| Crystal | Symmetry | Case | Functional | off-diagonal share of the phonon thermal conductivity at 300 K in an HSE06 BTE calculation with the mass of one atomic species changed [%] | Four-phonon scattering fraction for heat-carrying phonons at 300 K (BTE, HSE06, one element's mass changed) [%] | κL-weighted median phonon MFP at 300 K (HSE06 BTE, one element's atomic mass modified) [nm] | a-axis phonon thermal conductivity κph at T = 300 K from HSE06 Boltzmann transport with one element's mass artificially changed [W/(m·K)] | b-axis lattice thermal conductivity κ_lat at 300 K with mass substitution on one element (HSE06, phonon BTE) [W/(m·K)] | HSE06 phonon thermal conductivity in the c direction at 300 K from the Boltzmann transport equation with the mass of one atomic species changed [W/(m·K)] |
|---|---|---|---|---|---|---|---|---|---|
| orthorhombic lead titanium oxide PbTi2O5 | Pbam | temperature: 300, mass of: Pb, mass: 56.0 | Boltzmann equation in the hybrid HSE06, with Pb's mass set to 56 | 35.89 | 14.3 | 15.1 | 2.25 | 3.25 | 2.47 |
| half-Heusler BiPdLa | - | temperature: 300, mass of: La, mass: 227.0 | Boltzmann equation in the hybrid HSE06, with La's mass set to 227 | 1.18 | 16.5 | 21.3 | 3.74 | 3.74 | 3.74 |